When a largely disordered Ba3Ta electrode on a-ZrO2, with 4.5 O/nm² at the interface is calculated with r2SCAN (remark: a learned potential made the glass; this method failed its lab check), the effective metal work function is 3.609 eV. We ran r2SCAN on an a-SiO2/largely crystalline HfO2 stack with a dipole layer of HoO_x, 10.9×10¹⁴ cations cm⁻² (remark: a learned potential made the glass; this method failed its lab check) and found that its threshold-voltage change (ΔVTH) is -0.715 V, its extra thickness is 3.700 Å and its excess energy per cation over the crystalline oxide is 0.021 eV. We ran HSE06 with r²SCAN's spin-orbit shift on MoS2/W0.25Mo0.75Se2 bilayer and found that its calculated band gap of W0.25Mo0.75Se2 is 1.776 eV and its calculated band gap of MoS2 is 2.074 eV. We ran r²SCAN with HSE06 band edges on the ZnS (110)/Y3Si5 interface (remark: this method failed a lab check: a barrier's change between two contacts on one III–V crystal; this method failed a lab check: a barrier's change between two nitrides or other such compounds on Si or Ge) and found that its ΦBn is 1.15 eV and its ΦBp is 2.21 eV. We ran HSE06 on O in place of As at the interface of Al0.5Ga0.5As on GaAs(001) (1.56×10¹⁴ per cm²) and found that its segregation energy from bulk GaAs is -1.07 eV, its segregation energy from bulk Al0.5Ga0.5As is -0.01 eV and its E(dopant in Al0.5Ga0.5As) − E(dopant in GaAs) is -1.06 eV. When a film of Ta3B2 (100) on PdCoO2 (01-12) is calculated with r²SCAN+rVV10, the work of separation W_sep is 4.02 J/m2, the closest atomic contact across the interface is 2.03 Å and the contact potential across the interface is -0.80 eV. We ran a dielectric-dependent hybrid + SOC on Sr0.5Ba0.5HfO3/BaTiO3, coherently strained to (001)-oriented PrScO3 (remark: this method failed a lab check: barrier for electrons) and found that its CBO (BaTiO3 − Sr0.5Ba0.5HfO3) is -2.104 eV. We ran r²SCAN+rVV10 on Fm-3m LaSb(100) on F-43m BAs(110) and found that its closest atomic contact across the interface is 2.45 Å and its interface dipole (ID) is -1.10 eV. When the single-layer WSSe (Se side down)/TaN (110) interface is calculated with r²SCAN+rVV10, the work per unit area to rigidly separate the interface is 1.150 J/m2, the interfacial spacing is 2.631 Å, the contact work function is 4.354 eV and the vacuum level (VL) shift due to the added sheet is 0.291 eV. When interstitial Cl at the SiO2/Si(110) interface, abrupt model (2D concentration of 0.8×10¹⁴ atoms per cm²) is calculated with r2SCAN (remark: another sort of site lies lower; a nearly equal site gives another shift; an idealized interface; this method failed its lab check), the interface segregation energy E_seg with respect to bulk Si is -2.43 eV and the upward shift of the SiO2 band edges relative to silicon caused by the dopant is 0.14 eV. We ran a dielectric-dependent hybrid + SOC on PbSnO3/Pb0.5Ca0.5HfO3, coherently strained to (001)-oriented PbSnO3 and found that its VBO (PbSnO3 − Pb0.5Ca0.5HfO3) is -0.447 eV, its calculated band gap of PbSnO3 is 3.003 eV and its calculated band gap of Pb0.5Ca0.5HfO3 is 4.397 eV. When Zn_Ga substitutional defect at the TiN(111)/GaN(10-10) heterointerface (2D concentration of 0.76×10¹⁴ atoms per cm²) is calculated with r2SCAN (remark: the reference site may not be converged; an idealized interface; this method failed its lab check on Si and Ge), the segregation energy from bulk GaN is -1.13 eV. When a crystalline RhW electrode on a-ZrO2, with 4.5 O/nm² at the interface is calculated with r²SCAN with HSE06 band edges (remark: a learned potential made the glass; doubtful), the ΦBp is 3.351 eV. We ran r2SCAN on interfacial germanium impurity on silicon lattice sites, TiSi(101) on Si(001) (2D concentration of 0.84×10¹⁴ atoms per cm²) (remark: an idealized interface; this method failed its lab check) and found that its interface segregation energy E_seg with respect to bulk Si is -0.05 eV, its segregation energy from bulk TiSi is -0.39 eV and its electron Schottky barrier height shift, doped minus undoped is -0.01 eV. When Ga in place of Si at the interface of SiO2 on Si(111), graded model (0.49×10¹⁴ per cm²) is calculated with r2SCAN (remark: includes band bending; an idealized interface; this method failed its lab check), the upward shift of the SiO2 band edges relative to silicon caused by the dopant is 0.15 eV. When phosphorene/CdI2 bilayer is calculated with r²SCAN+rVV10 with HSE06 band edges (remark: this method failed a lab check: barrier for holes), the VBO (CdI2 − phosphorene) is -1.277 eV.